1. dissociation of adsorbed RuO3(OH) into adsorbed RuO4 and H on Ru(0001): harmonic transition-state theory on RPBE//rev-vdW-DF2 log10 of the forward rate coefficient in s⁻¹ at 200 °C 4.5, log10 of the forward rate coefficient in s⁻¹ at 300 °C 6.0, log10 of the forward rate coefficient in s⁻¹ at 400 °C 7.0, log10 of the reverse rate constant in s⁻¹ at 300 °C, per site at unit coverages 3.7
2. reaction Al(EtCp)(CH3)* → Al(EtCp)* + CH3* on Al/Ir-terminated IrAl(110): harmonic transition-state theory on rev-vdW-DF2 (remark: this method missed its lab check on barriers; close to its periodic image, so may depend on the cell's size; a lower path, on which other bonds change too, may exist; a much lower path may exist) log10 of the forward rate coefficient in s⁻¹ at 200 °C -6.7, log10 of the forward rate coefficient in s⁻¹ at 300 °C -3.5, log10 of the forward rate coefficient in s⁻¹ at 400 °C -1.3, log10 of the reverse rate constant in s⁻¹ at 300 °C, per site at unit coverages -1.4
3. reaction Al(N(CH3)2)(C2H5)2* → Al(N(CH3)2)(C2H5)* + C2H5* on Al/Sc-terminated Al3Sc(111): harmonic transition-state theory on rev-vdW-DF2 (remark: this method missed its lab check on barriers) log10 of the forward rate coefficient in s⁻¹ at 200 °C 7.8, log10 of the forward rate coefficient in s⁻¹ at 300 °C 8.7, log10 of the forward rate coefficient in s⁻¹ at 400 °C 9.3, log10 of the reverse rate constant in s⁻¹ at 300 °C, per site at unit coverages 6.7, log10 of the probability of reaction per surface impingement from the gas at 300 °C 0.0
4. reaction MoCp(CO)2(NO)* → MoCp(CO)2* + NO* on Mo(110) precovered with 4.6 H per nm², surface cell area 1.75 nm²: harmonic transition-state theory on optB88-vdW//rev-vdW-DF2 (remark: the same calculation in rev-vdW-DF2 missed its lab check on clean surfaces' barriers; only an estimate, as no saddle converged; may be too fast, as any rise to the separated fragments isn't counted) log10 of the forward rate coefficient in s⁻¹ at 200 °C 6.2, log10 of the forward rate coefficient in s⁻¹ at 300 °C 7.4, log10 of the forward rate coefficient in s⁻¹ at 400 °C 8.3, log10 of the reactive sticking coefficient at 300 °C, neglecting site blocking by the layer 0.0
5. reaction RhCp(CO)2* → Rh(cyclo[CCHCHCHCH])(CO)2* + H* on Rh(111) precovered with 5.1 H per nm², surface cell area 1.57 nm²: harmonic transition-state theory on rev-vdW-DF2 (remark: this method missed its lab check on clean surfaces' barriers; may be too fast, as any rise to the separated fragments isn't counted) log10 of the forward rate coefficient in s⁻¹ at 200 °C 8.0, log10 of the forward rate coefficient in s⁻¹ at 300 °C 8.7, log10 of the forward rate coefficient in s⁻¹ at 400 °C 9.2, log10 of the reactive sticking coefficient at 300 °C, neglecting site blocking by the layer 0.0
6. dissociation of adsorbed CHCHCHCHCHO into adsorbed CHCHCHCHCO and H on Co(0001): harmonic transition-state theory on RPBE//rev-vdW-DF2 log10 of the forward rate coefficient in s⁻¹ at 200 °C 10.3, log10 of the forward rate coefficient in s⁻¹ at 300 °C 10.8, log10 of the forward rate coefficient in s⁻¹ at 400 °C 11.2, log10 of the reverse rate constant in s⁻¹ at 300 °C, per site at unit coverages 9.1
7. the reaction AlH2(Cp)* → AlH2* + (Cp)* on Al/Rh-terminated RhAl(110): harmonic transition-state theory on r2SCAN+rVV10//rev-vdW-DF2 (remark: the same calculation in rev-vdW-DF2 missed its lab check on barriers) log10 of the forward rate coefficient in s⁻¹ at 200 °C 8.9, log10 of the forward rate coefficient in s⁻¹ at 300 °C 9.8, log10 of the forward rate coefficient in s⁻¹ at 400 °C 10.4, log10 of the reverse rate constant in s⁻¹ at 300 °C, per site at unit coverages 10.3, log10 of the probability of reaction per surface impingement from the gas at 300 °C 0.0
8. BH_ads → B_ads + H_ads on the (111) surface of iridium: harmonic transition-state theory on r2SCAN+rVV10//rev-vdW-DF2 (remark: the same calculation in rev-vdW-DF2 missed its lab check on barriers) log10 of the forward rate coefficient in s⁻¹ at 200 °C 10.5, log10 of the forward rate coefficient in s⁻¹ at 300 °C 10.9, log10 of the forward rate coefficient in s⁻¹ at 400 °C 11.2, log10 of the reverse rate constant in s⁻¹ at 300 °C, per site at unit coverages 11.6